{"formula": "the gas-phase abstraction Al(CH3CH(CH3)O)(CH3)2 + H → Al(CH3CH(CH3)O)(CH2)(CH3) + H2", "xc": "ωB97X-D3(BJ)", "Hirshfeld charge on the Al in the first product [e]": 0.58, "H-H distance (new bond in the second product) [Å]": 0.76, "H-H Mayer bond order (new bond in the second product)": 1.00}